Calculations on wurtzite ZnO with Ca on 8.33% of the cation sites ((0001) film at -2% biaxial strain, one quasi-random Zn44Ca4O48 cell, single domain) with r2SCAN+rVV10 (remark: this method missed its lab check) yield a piezoelectric constant d33,f of a clamped film (along its normal) of 5.09 pm/V. Calculations on polar orthorhombic (Pca21) HfO2 ((101) film at -1% biaxial strain, single domain, axis 1 the long one and 3 along the polarization as counted from fluorite) with DFT (LDA) (remark: not checked against measurements) yield a piezoelectric constant d33,f of a clamped film (along its normal) of -3.47 pm/V.